At the PBE+D3(BJ) level, a sheet of GaCBr (two layers, parallel, Br over Br) shows an interlayer binding energy E_b of the two sheets of 0.220 J/m^2.

At the PET-OMat-S+D3(BJ) (machine-learned potential) level, a 2D sheet of GeSSe (bilayer, one layer rotated by 180°, S directly above Se) shows an interlayer binding energy E_b of the two sheets of 0.213 J/m^2.